Crystal & Symmetry & Functional & Color coordinate L* & a* & b* (CIELAB color) & C*$_{ab}$ \\
\hline
orthorhombic MnRh & Cmmm & DFT-r2SCAN & 83 & 0.00 & 1 & 1 \\